Crystal  Space group  System  Functional  Result
ScB2N3  Fmm2, #42  -  r²SCAN+rVV10  harmonic average of the effective mass of holes over crystal directions 1.148 m0
lead(II) selenide (PbSe)  -  two-dimensional crystal, biaxial in-plane strain ε = +2.4%  GGA-PBEsol  mean nearest-neighbour distance 2.772 Å; thickness between the outermost atoms 2.834 Å; shortest Pb–X distance (X in the first shell) 2.772 Å; distance from Pb to its farthest first-shell neighbor 3.134 Å